First-principles data

- amorphous In-Ga-O with In:Ga = 1:1, Ga atom (bonded to 4 O; 3.89 Å from the defect) at an O vacancy holding one H (charge +1; as H on metal; the missing O was bonded to 3 In and 1 Ga; nearest metals Ga at 1.9 Å, In at 2.3 Å, In at 2.6 Å, In at 2.7 Å and Ga at 3.6 Å): r2SCAN (remark: not checked against measurements; a learned potential made the glass; without the cell's charged background, about 0.2 eV higher per unit of positive charge; with the core hole its sign may differ) Ga 1s binding energy shift without final-state effects, relative to the Ga average in the defect-free film 0.12 eV, ΔEB(Ga 1s, initial state) with respect to the same site in the defect-free cell 0.12 eV
- amorphous Ga-Zn-O with Ga:Zn = 2:1, Ga atom (bonded to 5 O; to 4 O without the defect; 2.57 Å from the defect) at an O vacancy holding two H (charge +2; as one H on metal and a hydroxyl; the missing O was bonded to 2 Ga and 1 Zn; nearest metals Zn at 1.7 Å, Ga at 1.8 Å, Ga at 3.1 Å, Ga at 3.3 Å and Ga at 3.3 Å): r2SCAN (remark: not checked against measurements; a learned potential made the glass; includes a lasting rearrangement of the glass; without the cell's charged background, about 0.2 eV higher per unit of positive charge; with the core hole its sign may differ) Ga 1s binding energy shift without final-state effects, relative to the Ga average in the defect-free film 0.24 eV, ΔEB(Ga 1s, initial state) with respect to the same site in the defect-free cell 0.48 eV
- amorphous Ga-Zn-O with Ga:Zn = 1:1, Ga atom (bonded to 4 O; 3.83 Å from the defect) at an O vacancy holding two H (charge +2; as one H on metal and a hydroxyl; the missing O was bonded to 1 Ga and 2 Zn; nearest metals Ga at 1.7 Å, Zn at 2.1 Å, Zn at 2.1 Å, Zn at 2.9 Å and Zn at 3.8 Å): r2SCAN (remark: not checked against measurements; a learned potential made the glass; without the cell's charged background, about 0.2 eV higher per unit of positive charge; with the core hole its sign may differ) Ga 1s binding energy shift without final-state effects, relative to the Ga average in the defect-free film 0.42 eV, ΔEB(Ga 1s, initial state) with respect to the same site in the defect-free cell 0.18 eV
- amorphous 2:3:1 indium-gallium-zinc oxide, Ga atom (bonded to 5 O; 3.81 Å from the defect) at an O vacancy holding two H (charge 0; as two H on metals; the missing O was bonded to 1 In and 2 Ga; nearest metals Ga at 1.8 Å, In at 2.2 Å, Ga at 2.4 Å, Ga at 3.4 Å and Ga at 3.8 Å): r2SCAN (remark: not checked against measurements; a learned potential made the glass; with the core hole its sign may differ) Ga 1s binding energy shift without final-state effects, relative to the Ga average in the defect-free film -0.38 eV, ΔEB(Ga 1s, initial state) with respect to the same site in the defect-free cell 0.02 eV
- amorphous Ga-Zn-O with Ga:Zn = 5:1, Ga atom (bonded to 4 O; 3.12 Å from the defect) (the higher in shift of 2 such) at an O vacancy holding one H (charge -1; as H on metal; the missing O was bonded to 2 Ga and 1 Zn; nearest metals Ga at 1.6 Å, Ga at 1.6 Å, Zn at 2.3 Å, Ga at 2.9 Å and Ga at 3.1 Å): r2SCAN (remark: not checked against measurements; a learned potential made the glass; metals trap two of the electrons; without the cell's charged background, about 0.2 eV higher per unit of positive charge; with the core hole its sign may differ) Ga 1s binding energy shift without final-state effects, relative to the Ga average in the defect-free film 0.15 eV, ΔEB(Ga 1s, initial state) with respect to the same site in the defect-free cell 0.04 eV
- amorphous In-Ga-O with In:Ga = 1:5, Ga atom (with a share of the trapped electrons; neighbours O at 1.90, 1.95 and 2.04 Å; nearest metal In at 2.66 Å; 2.61 Å from the defect) at interstitial H (charge -1; as a hydroxyl; nearest metals Ga at 2.4 Å, Ga at 2.6 Å, Ga at 2.7 Å, Ga at 2.7 Å and Ga at 2.8 Å): r2SCAN (remark: not checked against measurements; a learned potential made the glass; metals trap two of the electrons, and in HSE06 such forms are almost never as stable as charge +1; without the cell's charged background, about 0.2 eV higher per unit of positive charge; with the core hole its sign may differ) Ga 1s binding energy shift without final-state effects, relative to the Ga average in the defect-free film 0.42 eV, ΔEB(Ga 1s, initial state) with respect to the same site in the defect-free cell -0.35 eV
- amorphous In-Ga-Zn oxide (In:Ga:Zn = 1:4:1), Ga atom (bonded to 4 O; 4.00 Å from the defect) at interstitial H (charge -1; as H on metal; nearest metals In at 1.9 Å, In at 2.1 Å, Ga at 2.8 Å, In at 3.0 Å and Ga at 3.0 Å): r2SCAN (remark: not checked against measurements; a learned potential made the glass; usually not the lowest form at this charge; without the cell's charged background, about 0.2 eV higher per unit of positive charge; with the core hole its sign may differ) Ga 1s binding energy shift without final-state effects, relative to the Ga average in the defect-free film -0.20 eV, ΔEB(Ga 1s, initial state) with respect to the same site in the defect-free cell -0.29 eV
- non-crystalline Ga2O3, Ga atom (bonded to 4 O; 3.89 Å from the defect) at an O vacancy with one H 2.6 Å away (charge -1; as H on metal; the missing O was bonded to 4 Ga; the metals nearest to the vacant site are Ga at 1.5 Å, Ga at 1.8 Å, Ga at 2.3 Å, Ga at 2.3 Å and Ga at 3.3 Å): r2SCAN (remark: not checked against measurements; a learned potential made the glass; metals trap two of the electrons; without the cell's charged background, about 0.2 eV higher per unit of positive charge; with the core hole its sign may differ) Ga 1s binding energy shift without final-state effects, relative to the Ga average in the defect-free film -0.38 eV, ΔEB(Ga 1s, initial state) with respect to the same site in the defect-free cell 0.06 eV
- amorphous Ga-Zn-O with Ga:Zn = 1:2, Ga atom (bonded to 4 O; 3.36 Å from the defect) at an O vacancy (charge +2; the missing O was bonded to 2 Ga and 1 Zn; nearest metals Zn at 2.8 Å, Ga at 2.9 Å, Ga at 3.0 Å, Zn at 3.0 Å and Ga at 3.3 Å): r2SCAN (remark: not checked against measurements; a learned potential made the glass; includes a lasting rearrangement of the glass; without the cell's charged background, about 0.2 eV higher per unit of positive charge; with the core hole its sign may differ) Ga 1s binding energy shift without final-state effects, relative to the Ga average in the defect-free film -0.07 eV, ΔEB(Ga 1s, initial state) with respect to the same site in the defect-free cell 0.13 eV
- amorphous 3:2:1 indium-gallium-zinc oxide, Ga atom (bonded to 4 O; 3.81 Å from the defect) at interstitial H (charge -1; as H on metal; nearest metals Zn at 1.7 Å, Zn at 1.8 Å, Ga at 3.1 Å, Zn at 3.1 Å and Ga at 3.2 Å): r2SCAN (remark: not checked against measurements; a learned potential made the glass; usually not the lowest form at this charge; without the cell's charged background, about 0.2 eV higher per unit of positive charge; with the core hole its sign may differ) Ga 1s binding energy shift without final-state effects, relative to the Ga average in the defect-free film -0.42 eV, ΔEB(Ga 1s, initial state) with respect to the same site in the defect-free cell -0.18 eV
- amorphous In-Ga-O with In:Ga = 1:2, Ga atom (bonded to 5 O; 3.93 Å from the defect) at interstitial H (charge -1; as a hydroxyl; nearest metals Ga at 2.4 Å, Ga at 2.5 Å, Ga at 2.8 Å, In at 2.9 Å and In at 3.2 Å): r2SCAN (remark: not checked against measurements; a learned potential made the glass; metals trap two of the electrons, and in HSE06 such forms are almost never as stable as charge +1; includes a lasting rearrangement of the glass; without the cell's charged background, about 0.2 eV higher per unit of positive charge; with the core hole its sign may differ) Ga 1s binding energy shift without final-state effects, relative to the Ga average in the defect-free film -0.28 eV, ΔEB(Ga 1s, initial state) with respect to the same site in the defect-free cell 0.17 eV
- amorphous 2:1:2 indium-gallium-zinc oxide, Ga atom (bonded to 5 O; 3.40 Å from the defect) at interstitial H (charge -1; as H on metal; nearest metals Zn at 1.7 Å, Ga at 2.0 Å, Zn at 2.0 Å, Ga at 3.1 Å and Zn at 3.2 Å): r2SCAN (remark: not checked against measurements; a learned potential made the glass; usually not the lowest form at this charge; without the cell's charged background, about 0.2 eV higher per unit of positive charge; with the core hole its sign may differ) Ga 1s binding energy shift without final-state effects, relative to the Ga average in the defect-free film -0.02 eV, ΔEB(Ga 1s, initial state) with respect to the same site in the defect-free cell 0.01 eV
- amorphous 10:1:1 indium-gallium-zinc oxide, Ga atom (neighbours O at 1.83, 1.84 and 1.85 Å; H at 1.68 Å; nearest metal In at 2.89 Å; 1.68 Å from the defect) at an O vacancy holding two H (charge +2; as one H on metal and a hydroxyl; the missing O was bonded to 2 In and 1 Ga; nearest metals Ga at 1.8 Å, In at 2.0 Å, In at 2.3 Å, In at 3.2 Å and In at 3.5 Å): r2SCAN (remark: not checked against measurements; a learned potential made the glass; without the cell's charged background, about 0.2 eV higher per unit of positive charge; with the core hole its sign may differ) Ga 1s binding energy shift without final-state effects, relative to the Ga average in the defect-free film 0.72 eV, ΔEB(Ga 1s, initial state) with respect to the same site in the defect-free cell 0.68 eV